Calculated properties

a-InGaZnO (In:Ga:Zn = 2:1:1), Zn atom (bonded to 3 O; to 4 O without the defect; 2.71 Å from the defect) at interstitial H (charge -1; as a hydroxyl; nearest metals In at 2.5 Å, In at 2.7 Å, Zn at 2.7 Å, In at 2.8 Å and Ga at 3.0 Å) | LAK on r2SCAN geometries (remark: such values missed their lab check; a learned potential made the glass; metals trap two of the electrons, and in HSE06 such forms are almost never as stable as charge +1; includes a lasting rearrangement of the glass) | ⁶⁷Zn quadrupolar coupling constant C_Q: 47.0 MHz
a-InGaZnO (In:Ga:Zn = 1:1:2), Zn atom (bonded to 4 O at 1.92 to 2.03 Å), defect-free, melt-quenched sample 4 | LAK on r2SCAN geometries (remark: such values missed their lab check; a learned potential made the glass) | ⁶⁷Zn quadrupolar coupling constant C_Q: 18.0 MHz
a-InZnO (In:Zn = 1:1), Zn atom (bonded to 5 O at 1.95 to 2.20 Å), defect-free, melt-quenched sample 2 | r²SCAN (remark: such values missed their lab check; a learned potential made the glass) | ⁶⁷Zn quadrupolar coupling constant C_Q: 12.0 MHz | asymmetry ηQ of the quadrupole coupling tensor: 0.88
a-InGaZnO (In:Ga:Zn = 3:1:2), Zn atom (bonded to 4 O; to 5 O without the defect; 2.20 Å from the defect) at an O vacancy (charge +2; the missing O was bonded to 1 In and 3 Zn; nearest metals Zn at 2.2 Å, In at 2.3 Å, Zn at 2.5 Å, Zn at 2.5 Å and Zn at 3.4 Å) | LAK on r2SCAN geometries (remark: such values missed their lab check; a learned potential made the glass) | ⁶⁷Zn quadrupolar coupling constant C_Q: 25.9 MHz
a-InGaZnO (In:Ga:Zn = 1:3:2), Zn atom (neighbours O at 1.92, 1.97 and 2.31 Å; H at 1.57 Å; nearest metal Zn at 2.93 Å; 1.57 Å from the defect) at an O vacancy holding one H (charge -1; as H on metal; the missing O was bonded to 1 In, 1 Ga and 1 Zn; nearest metals Zn at 1.8 Å, In at 2.3 Å, Ga at 2.8 Å, Zn at 3.2 Å and Ga at 3.5 Å) | r²SCAN (remark: such values missed their lab check; a learned potential made the glass; metals trap two of the electrons, and in HSE06 such forms are almost never as stable as charge +1; includes a lasting rearrangement of the glass) | ⁶⁷Zn quadrupolar coupling constant C_Q: 39.5 MHz | asymmetry ηQ of the quadrupole coupling tensor: 0.62
amorphous InGaZnO4 (cooled at 270 K/ps), Zn atom (bonded to 4 O at 1.93 to 2.04 Å), defect-free, quenched sample 2 | r2SCAN with semicore states (remark: such values missed their lab check; a learned potential made the glass) | ⁶⁷Zn quadrupolar coupling constant C_Q: -23.1 MHz
a-InGaZnO (In:Ga:Zn = 1:3:6), Zn atom (bonded to 4 O at 1.89 to 2.03 Å) (the lower in coupling of 2 such), defect-free, melt-quenched sample 3 | r²SCAN (remark: such values missed their lab check; a learned potential made the glass) | ⁶⁷Zn quadrupolar coupling constant C_Q: -22.2 MHz | asymmetry ηQ of the quadrupole coupling tensor: 0.79
a-InGaZnO (In:Ga:Zn = 4:2:3), Zn atom (bonded to 4 O; to 5 O without the defect; 2.43 Å from the defect) at an O vacancy holding one H (charge +1; as H on metal; the missing O was bonded to 3 In and 1 Zn; nearest metals In at 2.1 Å, In at 2.3 Å, Zn at 2.4 Å, In at 2.7 Å and Zn at 3.1 Å) | HSE06 on r2SCAN geometries (remark: such values missed their lab check; a learned potential made the glass) | ⁶⁷Zn quadrupolar coupling constant C_Q: 38.9 MHz
a-InZnO (In:Zn = 1:3), Zn atom (bonded to 4 O at 1.91 to 2.06 Å), defect-free, melt-quenched sample 3 | HSE06 on r2SCAN geometries (remark: such values missed their lab check; a learned potential made the glass) | ⁶⁷Zn quadrupolar coupling constant C_Q: 19.0 MHz
amorphous In-Ga-Zn oxide (In:Ga:Zn = 1:1:4), Zn atom (bonded to 4 O; 3.99 Å from the defect) at interstitial H (charge -1; as H on metal; nearest metals Zn at 1.6 Å, Zn at 1.8 Å, In at 2.9 Å, Zn at 3.0 Å and In at 3.3 Å) | HSE06 on r2SCAN geometries (remark: such values missed their lab check; a learned potential made the glass; usually not the lowest form at this charge) | ⁶⁷Zn quadrupolar coupling constant C_Q: 22.9 MHz
amorphous In-Ga-Zn oxide (In:Ga:Zn = 2:1:3), Zn atom (bonded to 4 O and 1 H; to 5 O without the defect; 1.84 Å from the defect) at an O vacancy holding one H (charge +1; as H on metal; the missing O was bonded to 1 In and 2 Zn; nearest metals Zn at 2.0 Å, Zn at 2.2 Å, In at 2.5 Å, Zn at 3.0 Å and In at 3.1 Å) | LAK on r2SCAN geometries (remark: such values missed their lab check; a learned potential made the glass; the sign means little, as η is near 1) | ⁶⁷Zn quadrupolar coupling constant C_Q: 22.9 MHz
a-InGaZnO (In:Ga:Zn = 2:2:1), Zn atom (bonded to 4 O; 3.67 Å from the defect) at interstitial H (charge -1; as H on metal; nearest metals Zn at 1.6 Å, In at 2.3 Å, In at 2.6 Å, Ga at 3.4 Å and In at 3.6 Å) | LAK on r2SCAN geometries (remark: such values missed their lab check; a learned potential made the glass; usually not the lowest form at this charge) | ⁶⁷Zn quadrupolar coupling constant C_Q: 31.0 MHz
a-InZnO (In:Zn = 1:5), Zn atom (with a share of the trapped electrons; neighbours O at 1.89, 1.98 and 2.06 Å; nearest metal Zn at 2.46 Å; 2.44 Å from the defect) at interstitial H (charge -1; as a hydroxyl; nearest metals Zn at 2.4 Å, Zn at 2.5 Å, Zn at 2.5 Å, Zn at 2.5 Å and Zn at 2.6 Å) | HSE06 on r2SCAN geometries (remark: such values missed their lab check; a learned potential made the glass; it may ionize in a larger cell; metals trap two of the electrons, and in HSE06 such forms are almost never as stable as charge +1; the sign means little, as η is near 1) | ⁶⁷Zn quadrupolar coupling constant C_Q: 25.0 MHz | asymmetry ηQ of the quadrupole coupling tensor: 0.87
a-InGaZnO (In:Ga:Zn = 5:1:6), Zn atom (bonded to 4 O; 3.59 Å from the defect) at interstitial H (charge -1; as H on metal; nearest metals Zn at 1.7 Å, Zn at 1.8 Å, Zn at 2.7 Å, Zn at 3.1 Å and Zn at 3.2 Å) | HSE06 on r2SCAN geometries (remark: such values missed their lab check; a learned potential made the glass; usually not the lowest form at this charge) | ⁶⁷Zn quadrupolar coupling constant C_Q: 19.1 MHz
a-InGaZnO (In:Ga:Zn = 3:1:1), Zn atom (bonded to 4 O; 3.82 Å from the defect) at an O vacancy holding one H (charge +1; as H on metal; the missing O was bonded to 3 In and 1 Ga; nearest metals Ga at 1.7 Å, In at 2.3 Å, In at 2.6 Å, In at 2.7 Å and In at 3.3 Å) | LAK on r2SCAN geometries (remark: such values missed their lab check; a learned potential made the glass) | ⁶⁷Zn quadrupolar coupling constant C_Q: -28.8 MHz
a-InGaZnO (In:Ga:Zn = 4:1:1), Zn atom (bonded to 5 O; to 4 O without the defect; 2.72 Å from the defect) at interstitial H (charge +1; as a hydroxyl; nearest metals Ga at 2.5 Å, In at 2.5 Å, In at 2.5 Å, Zn at 2.7 Å and In at 3.3 Å) | r²SCAN (remark: such values missed their lab check; a learned potential made the glass; the sign means little, as η is near 1) | ⁶⁷Zn quadrupolar coupling constant C_Q: 25.0 MHz | asymmetry ηQ of the quadrupole coupling tensor: 0.94